interstitially incorporated W in amorphous SiO₂, defect charge +3, energetically preferred site of each cell, arithmetic mean over cells
functional: r²SCAN
remark: a learned potential made the glass
net Bader charge of W: 2.00 e
total magnetization: 3 μ_B

clean W(110) surface, surface W atom (bonded to 10 W, and to O of the adsorbate; 0.1 Å above the adsorbate-free surface's top heavy atom) beside intact adsorbed AlMe2(OiPr), surface coverage 0.88 nm⁻²
functional: r²SCAN on r²SCAN+rVV10 geometries
remark: at best metastable, as a reacted form is lower
Bader charge on W in the ground state: 0.31 e
Bader charge of W with the core hole (hole charge included): -0.28 e